r2SCAN gives an O atom (bonded to 1 Ga and 2 Zn; 2.77 Å from the defect) at interstitial H (charge -1; as a hydroxyl; nearest metals Ga at 2.2 Å, In at 2.5 Å, Zn at 2.6 Å, Ga at 2.7 Å and Ga at 2.8 Å) in a-InGaZnO₄ obtained at a quenching rate of 3 K ps⁻¹ (remark: such values missed their lab check; a learned potential made the glass; it may ionize in a larger cell; metals trap two of the electrons, and in HSE06 such forms are almost never as stable as charge +1; includes a lasting rearrangement of the glass) a C_Q(¹⁷O) of 4.40 MHz and an electric-field-gradient (EFG) asymmetry η of 0.11.